DFT results

| Compound | Symmetry | System | Functional | Remark | net spin moment [μB/atom] | experimental value |
|---|---|---|---|---|---|---|
| MnAl2O4 (manganese aluminate) | Fd-3m, no. 227 | on the lattice of MnV2O4 | DFT (PBEsol) | - | 0.71 | - |
| BaTi3O6 | P4/mmm, no. 123 | at 12 GPa | DFT (PBEsol) | doubtful: the run may have ended in a false, metastable or unconverged electronic or spin state | 0.17 | - |
| MnOs4C2P | I4/mcm, no. 140 | - | DFT (PBE) | - | 0.27 | - |
| VFe3N | P4/mmm, no. 123 | -1.5% biaxial strain in the (110) plane | DFT (PBE) | doubtful | 0.84 | - |
| TiYAl2O6 | P4/mmm, no. 123 | at 20 GPa | DFT (r2SCAN) | - | 0.10 | - |
| Cu2MnF4 | P4122, no. 91 | - | DFT (r2SCAN) | - | 0.00 | - |
| VFeC | P3m1, no. 156 | -0.8% uniaxial strain along [0001] | DFT (PBEsol) | doubtful | 0.34 | - |
| Ba2HgFeS4 | P4/mmm, no. 123 | -1% biaxial strain in the (110) plane | DFT (PBE) | - | 0.40 | - |
| Li2MnF6 | P-31c | - | DFT (PBE) | - | 0.33 | - |
| MnFeTi2O6 | R3 | - | DFT (PBEsol) | not the ground state | 0.90 | - |
| VCrCl6 | - | isolated sheet, -1% uniaxial strain in its plane, at right angles to a shortest lattice vector | DFT (PBEsol) | - | 0.62 | - |
| PbFe2TiO6 | R3, no. 146 | +1% biaxial strain in the (0001) plane, other dimensions held | PBE+U | - | 0.00 | - |
| La2Mn3Ir3Ge4 | P2/m, no. 10 | - | DFT (r2SCAN) | - | 0.68 | - |
| NiCu3 | Pm-3m | on the lattice of PtCu3 | WC | - | 0.00 | - |
| Cr2CdBi | Fmmm | - | DFT (PBE) | - | 0.05 | - |
| MnTiCl6 | - | isolated sheet, +2.4% biaxial strain in its plane | HSEsol | - | 0.62 | - |
| Co2NiAg | P3m1 | +1% uniaxial strain along [0001] | DFT (PBEsol) | - | 0.96 | - |
| CaCu3Sn4O12 | Im-3, no. 204 | on the lattice of CaCu3Ru4O12 | DFT (PBE) | - | 0.15 | - |
| Fe2O3 (ferric oxide) | R-3c, no. 167 | -1% uniaxial strain along [11-20] | DFT (PBE) | - | 0.40 | unstrained Fe2O3 (α (hematite), R-3c): saturation moment per atom = 0.002 μB (in a saturating field, along perpendicular to [111], weak ferromagnetic moment of canted antiferromagnet) |
| cubic GdNiSb | - | - | DFT (PBE) | - | 2.33 | - |
| KFeTe2 | C2/c | - | mBJ | - | 0.00 | - |
| Fe2Co3Pt3 | P-4m2, no. 115 | -2.4% uniaxial strain along [001] | DFT (PBE) | - | 1.49 | - |
| Bi2RuFeO6 | R3, no. 146 | -1.5% uniaxial strain along [0001] | DFT (r2SCAN) | - | 0.41 | - |
| CdMnS2 | P-3m1, no. 164 | - | DFT (PBE) | not the ground state | 1.25 | - |